| formula | space group | system | expt. | method | remark | result |
|---|---|---|---|---|---|---|
| LuRhPb | P-62m | - | - | r2SCAN | - | ΔHf -0.7 eV atom⁻¹ |
| Cr2Mn2Mg3Se7 | Immm | - | - | r2SCAN+rVV10 | - | ΔHf -1.1 eV atom⁻¹ |
| Ni3Cu2O8 | R-3m | - | - | r2SCAN+U | - | mass density 5.36 g/cm3; ΔE vs. competing phases 122 meV/atom; N(EF) 0.32 per eV per atom |
| TeS7Cl2 | Cm | - | - | HSE06 | - | calculated minimum direct band gap 3.20 eV |
| RhMnLaSi2 | I-4m2 | - | - | r2SCAN | - | calculated E_gap 0.0 eV |
| ScHSe | P-6m2 | - | - | derived from diffusion Monte Carlo on cohesion (with LDA's fixed nodes, against r2SCAN) | - | reduction in cohesive energy by diffusion Monte Carlo 0.08 eV atom⁻¹ |
| Y2CaS2F4 | I4/mmm | - | - | r2SCAN | - | volume 15 Å³ per atom |
| Li4Cr3F12 | C2 | - | - | r2SCAN+U | the magnetic order is undecided | net magnetization 0.5 μ_B/atom |
| Ni2Ce3B2N3 | I4/mmm | - | - | r2SCAN | the magnetic order is undecided | net magnetization 0.2 μ_B/atom |
| FeF2 | C2/m | double counting: following, kelvin: 600 | - | PBEsol+DMFT at 600 K | - | magnetic-ion share of the DMFT DOS at the gap edge where that share is smaller (0 if gapless or if a wide band sets the gap) 51 % |
| Bi2O3 | Pnma | - | Bi2O3 (P21/c): cohesive energy = 1735.6 kJ/mol, or 3.5977 eV per atom (298 K, enthalpy of atomisation at 298.15 K); Bi2O3 (α (bismite), P21/c): density = 9.371 g/cm³ (X-ray) | r2SCAN+rVV10 | - | mass density 8.90 g/cm3; ΔE vs. competing phases 45 meV/atom; energy of cohesion 4.03 eV atom⁻¹ |
| CaCu5-type Fe5Gd | - | - | - | r2SCAN | - | ΔHf 0.0 eV atom⁻¹ |
| Ce2Mn2Fe15 | R-3m | - | - | r2SCAN | - | volume 14 Å³ per atom |
| CoNiCa2N2 | Pmmm | - | - | r2SCAN | - | volume 15 Å³ per atom |
| MnCuP | Pnma | - | - | HSE06 | - | volume 14 Å³ per atom |
| InAu4Gd | F-43m | - | - | PBE | - | calculated E_gap 0.0 eV |
| Sr2FeSbO6 | C2/m | - | - | r2SCAN+U | - | net magnetization 0.0 μ_B/atom |
| TlCdF3 | Pm-3m | - | - | HSE06 | - | calculated minimum direct band gap 5.51 eV |
| CrRbCl3 | Pm-3m | - | - | PBE | - | volume 25 Å³ per atom |
| Na3GdCl6 | P21/c | - | - | r2SCAN+rVV10 | - | volume 25 Å³ per atom |
| FeCH3PO3·H2O | Pc | - | - | r2SCAN+rVV10 | - | mass density 2.41 g/cm3; ΔE vs. competing phases 46 meV/atom; energy of cohesion 4.44 eV atom⁻¹ |
| Li2HgO2 | I4/mmm | - | - | r2SCAN | - | mass density 5.86 g/cm3; ΔE vs. competing phases -128 meV/atom; energy of cohesion 3.34 eV atom⁻¹ |
| K2CsAsO4 | I-42m | - | - | HSE06 | - | volume 20 Å³ per atom |
| Ru2KGe2 | I4/mmm | - | - | r2SCAN | - | volume 20 Å³ per atom |
| SnCdLi2 | Fm-3m | - | - | the RPA on formation and cohesion (on PBEsol's orbitals) | - | cohesive energy in the random-phase approximation 2.06 eV atom⁻¹ |
| Co3Si4O12 | C2 | - | - | r2SCAN+U | - | maximum atomic magnetic moment μ_max 3.09 Bohr magnetons; volume magnetization μ0M 0.00 T; magnetic energy difference ΔE = E_other − EFM (lowest-energy other order) -6 meV per magnetic atom |
| PbRb2F6 | P-3m1 | - | - | HSE06 | - | calculated minimum direct band gap 5.67 eV |
| Ga2ZnSiAs4 | I-42m | - | - | HSE06+D3 | - | net magnetization 0.0 μ_B/atom |
| CrSe | P4/nmm | - | - | r2SCAN | - | ΔHf -0.6 eV atom⁻¹ |
| Cr2BeSe4 | Fd-3m | - | - | HSE06 | - | calculated E_gap 1.5 eV |
| NbHfSe4 | R3m | - | - | r2SCAN+rVV10 | the magnetic order is undecided | net magnetization 0.1 μ_B/atom |
| Cr3Mg4O13 | I-42m | - | - | PBE | - | volume 16 Å³ per atom |